First-principles data

compound	case	theory	ΔE_pot at 9.09 fs [eV]	ΔE_pot at 18.56 fs [eV]	ΔE_pot at 28.31 fs [eV]	ΔE_pot at 38.43 fs [eV]	ΔE_pot at 50.73 fs [eV]	ΔE_pot at 61.79 fs [eV]
Si(111), with one H on each top Si atom, then modified (H replaced by Br: 0.9 per nm²)	recoil ejection of SiBr from the surface, kick along the outward normal to the group SiBr as a whole, which has 3 Si-Si bonds to the surface and whose Si lies 2.26 Å below the highest atom, 1.15 nm² cell at 0 K, one trajectory after a recoil of 18.78 eV	r²SCAN molecular dynamics	0.88	2.73	4.48	5.66	6.79	7.85